low-density amorphous InGaZnO4 (5.53 g/cm³), O atom (bonded to 2 In and 1 Ga; to 3 In and 1 Ga without the defect; 3.69 Å from the defect) at an O vacancy (charge 0; the missing O was bonded to 2 In and 1 Zn; nearest metals In at 1.6 Å, In at 1.9 Å, Zn at 3.4 Å, Zn at 3.4 Å and Zn at 3.5 Å) by HSE06 on r²SCAN geometries (remark: such values missed their lab check; a learned potential made the glass) -> ¹⁷O quadrupole coupling constant (C_Q) 4.43 MHz